HSE06+D3(BJ) gives Pd1 Pt1 Se4 in C2/m a calculated E_g of 0.00 eV.

DFT-PBEsol predicts that Sr2Nb2O7 in C2/m (remark: doubtful) has an electron effective mass of 2.00 m_e.